First-principles data

1. tetragonal Ni$_{4}$O$_{3}$Se in I$\bar{4}$2m, No. 121: PBEsol ΔH$_{f}$ -0.52 eV per atom
2. AlSiP in R3m: MACE-MPA-0 (machine-learned potential) ΔH$_{f}$ -0.36 eV per atom
3. monoclinic GeSe$_{6}$Sn$_{2}$ in C2/m, No. 12: r²SCAN+rVV10 ΔH$_{f}$ -0.34 eV per atom
4. monoclinic AuClCs$_{4}$I$_{2}$ in P2/m, No. 10: SevenNet-l3i5+D3(BJ) (machine-learned potential) ΔH$_{f}$ -1.46 eV per atom
5. monoclinic Ag$_{2}$Br$_{4}$Cl$_{2}$Hf in C2/m, No. 12: PET-OMAD-S+D3(BJ) (machine-learned potential) ΔH$_{f}$ -1.16 eV per atom
6. trigonal KSe$_{2}$Y in P$\bar{3}$m1, No. 164: PBEsol ΔH$_{f}$ -1.74 eV per atom
7. alpha-arsenic(III) telluride in C2/m, No. 12: HSE06+D3(BJ) (remark: doubtful: it includes the strain energy of another functional's geometry) ΔH$_{f}$ 0.02 eV per atom [measured: formation enthalpy -37.7 kJ/mol, or -0.0781 eV/atom (monoclinic, 298.15 K)]
8. BaRu2GeAs in I4mm: r²SCAN+SOC ΔH$_{f}$ -0.66 eV per atom
9. rhombohedral AlCNb$_{2}$ in R3m, No. 160: vdW-DF3-opt2 (remark: doubtful: it includes the strain energy of another functional's geometry) ΔH$_{f}$ -0.57 eV per atom
10. Sc2InSe in R-3m: r²SCAN+SOC ΔH$_{f}$ -1.15 eV per atom
11. PtSiS3 in C2/m: r²SCAN+rVV10 ΔH$_{f}$ -0.69 eV per atom
12. VTaNbC3 in P-3m1: LDA ΔH$_{f}$ -0.59 eV per atom
13. cubic mercury(II) fluoride: PBEsol ΔH$_{f}$ -1.45 eV per atom [measured: formation enthalpy -422.6 kJ/mol, or -1.46 eV/atom (cubic, 298 K)]
14. monoclinic AgAuRb$_{2}$Se$_{2}$ in C2/m, No. 12: optB88-vdW ΔH$_{f}$ -0.73 eV per atom
15. rhombohedral F$_{2}$MgSr in R$\bar{3}$m, No. 166: vdW-DF3-opt1 ΔH$_{f}$ -2.48 eV per atom
16. tetragonal HgMg$_{2}$O$_{3}$ in P4$_{2}$/mmc, No. 131: LAK (remark: doubtful: it includes the strain energy of another functional's geometry) ΔH$_{f}$ -1.85 eV per atom
17. rhombohedral CuSTeY in R$\bar{3}$m, No. 166: vdW-DF2 ΔH$_{f}$ -1.26 eV per atom
18. monoclinic Ag$_{3}$Ca$_{2}$Ga in Cm, No. 8: PET-OMat-S (machine-learned potential) ΔH$_{f}$ -0.36 eV per atom
19. tetragonal Mg$_{4}$SnZn in P4/mmm, No. 123: HSE06 ΔH$_{f}$ -0.06 eV per atom
20. InAl4P3As2 in R3m: PBEsol+D3(BJ) (remark: doubtful: it includes the strain energy of another functional's geometry) ΔH$_{f}$ -0.37 eV per atom
21. KAlTe2 in I4/mcm: BEEF-vdW ΔH$_{f}$ -0.81 eV per atom
22. cubic Co$_{2}$Mn in Fd$\bar{3}$m, No. 227: SevenNet-0 (machine-learned potential) ΔH$_{f}$ 0.14 eV per atom
23. hexagonal AlLaPd$_{2}$ in P6$_{3}$/mmc, No. 194: r2SCAN ΔH$_{f}$ -0.91 eV per atom
24. tetragonal AsInO$_{8}$SbY in I$\bar{4}$m2, No. 119: PBEsol ΔH$_{f}$ -1.85 eV per atom